Simulation summary

Formula & Case & Functional & Remark & Lower limit of log10 of the uptake rate on Si3N4 over that on SiO2 (250 °C) & Upper limit of log10 of the uptake rate on Si3N4 over that on SiO2 (250 °C) \\
\hline
amorphous Si3N4 with 4.3 NH2/nm² and 4.3 NH/nm² vs amorphous SiO2 with 4.1 OH/nm² & initial uptake of MoCl5 after the inhibitor acetylacetone (enol) (100 Pa; a layer with a one-molecule gap in each cell wherever it stays), partial pressure of the precursor: 10 Pa & transition-state theory on optB88-vdW//r²SCAN+rVV10 (no better than guessing on published processes) & r2SCAN+rVV10 missed its lab check on sticking probabilities; first steps on ideal surfaces, not a film's selectivity; one patch of a glass that a learned potential made; the limits are for a further step that takes 1 s or no time; the slab has a lower form; this approach missed its lab check on selectivity; uptake on Si3N4 may be too high; uptake on SiO2 may be too low & -7.6 & 0.0 \\